First-principles data

HSE06 predicts that Sr3Cd2As2Se2 (space group R-3m) has a calculated band gap of 1.38 eV.
r²SCAN gives Ti3TaN4 (space group Pm-3m) a net magnetic moment of 0.00 μB per atom.
r²SCAN predicts that ordered Zn2Ga0.5Al0.5AsSe2 (space group P2) has a binding energy of a hydrogen-like donor of 15.9 meV, an orbital radius of a hydrogen-like donor of 42.7 Å and a static permittivity that screens a point charge of 10.6.
HSE06 predicts that alpha-Rh2O3 has a net magnetic moment of 0.00 μB per atom.
HSE06 gives Zn3Ga4Al3Ge3N13 (space group P63) a calculated band gap of 3.05 eV.
r2SCAN+D4 gives Ge3I4Br2 (space group P21/c) a density of 4.62 g/cm³ and an energy above competing phases of 12 meV/atom.
r2SCAN+U gives the neutral vanadium vacancy in Mg3VO4 (space group Pm-3m) (in the vanadium-rich limit) a formation energy of 0.87 eV.
HSEsol gives AgIn23Sb8S48 (space group Pm) a volume of 23.4 Å³ per atom.
r²SCAN gives an ordered BaHf0.5Zr0.5N2(001) slab (space group Pmma) a surface energy of 0.59 J/m².
r2SCAN+rVV10 gives CsNb16Si4Te16 (space group I4/m) an elongation of the equilibrium shape of 8.35, a flatness of the equilibrium shape of 1, a share of the equilibrium shape on its main form of face of 64 %, a mean surface energy of the equilibrium shape of 0.20 J/m², a formation energy of a 5 nm particle of -0.684 eV per atom and a sphericity of the equilibrium shape of 0.62.
r²SCAN gives TiCoPtGa (space group F-43m) (remark: the magnetic order is undecided) a largest atomic moment of 1.71 μB, a magnetisation of 0.42 T, a size of the spin polarisation at Fermi level of 92 % and a lead of parallel spins over the best other order of 5 meV per magnetic atom.
r²SCAN predicts that Ca2NiSi3 (space group Fddd) has a shear modulus of 52 GPa and a Young's modulus of 127 GPa.
r²SCAN predicts that Li17Zn15N16 (space group Cmm2) has a formation energy of -0.37 eV per atom.
PBEsol predicts that a Sc6Hf2Zr(106) slab (space group Amm2) has a surface energy of 1.53 J/m².
r²SCAN gives RaCu2ThS4 (space group C2/m) a volume of 24.5 Å³ per atom.
r²SCAN gives AgCd3O4 (space group Pm-3m) a shear modulus of 45 GPa and a Young's modulus of 123 GPa.